Simulation summary

## monoclinic ordered Sc0.125Al0.875N (space group Cm, #8), substitutional cerium impurity at the scandium site, an ordered alloy
HSE06 hybrid DFT results
remark: less sure for a partly filled d or f shell; the host's gap may be too narrow; not checked against measurements
transition level ε(+1/0) measured from the VBM: 2.90 eV
transition level ε(+1/0) measured down from the CBM: 2.45 eV

## cubic ordered In0.25Al0.75As (space group P-43m, #215), substitutional phosphorus impurity at the indium site, an ordered alloy
G0W0 from r2SCAN + r2SCAN relaxation energies results
remark: not converged with the cell's size; not checked against measurements
transition level ε(+2/+1) measured from the VBM: 0.95 eV
transition level ε(+1/0) measured from the VBM: 1.30 eV
transition level ε(0/−1) measured from the VBM: 2.02 eV